DFT results

## PdCo3GeSi3 (space group R3, No. 146), (0001)-plane biaxial strain: +2%
PBE results
electronic density of states near the Fermi level (within about 0.2 eV): 0.444 states/eV per atom
total energy per atom referenced to zero strain: 8.329 meV/atom
average in-plane normal stress (+ tensile, − compressive): 5.293 GPa

## PtCo3Ti2Si2 (space group Pm)
LDA results
electronic density of states near the Fermi level (within about 0.2 eV): 0.781 states/eV per atom

## Hg3Sb2 (space group Pn-3m), on the lattice of Cd3Sb2
PBEsol results
remark: doubtful
electronic density of states near the Fermi level (within about 0.2 eV): 0.430 states/eV per atom

## ZrTi2VSi4 (space group Pmm2, No. 25)
PBE results
electronic density of states near the Fermi level (within about 0.2 eV): 0.578 states/eV per atom